Calculated properties

a-InGaZnO₄ model prepared by cooling at 270 K/ps, O atom (bonded to 1 In, 1 Ga and 1 Zn at 1.87 to 2.14 Å), quenched sample no. 8, free of defects; r2SCAN with semicore states (remark: such values missed their lab check; a learned potential made the glass); C_Q (e²qQ/h) of ¹⁷O: 5.25 MHz